Zn2Pd (P4/mmm) | HSE06 | calculated E_gap 0.0 eV